Computed values

With r2SCAN+rVV10, we obtain for C2/m As2Te3(001) on P-3m1 SrZn2P2(0001) a W_sep of 0.51 J/m2, a shortest film–substrate distance of 2.59 angstrom and an interface dipole potential of -0.48 eV.
Calculations on monoclinic MgGeO3(110) deposited on monoclinic PrCuS2(011) with r2SCAN+rVV10 yield a W_sep of 1.00 J/m2, a shortest film–substrate distance of 2.38 angstrom and an interface dipole potential of -0.48 eV.
Calculations on cubic Si(110) deposited on tetragonal SnO2(110) with r2SCAN+rVV10 yield a W_sep of 2.59 J/m2, a shortest film–substrate distance of 1.69 angstrom and an interface dipole potential of -0.71 eV.
With r2SCAN+rVV10, we obtain for P63/mmc InSe(0001) on Ia-3 Y2O3(110) a W_sep of 0.38 J/m2, a shortest film–substrate distance of 2.97 angstrom and an interface dipole potential of 0.35 eV.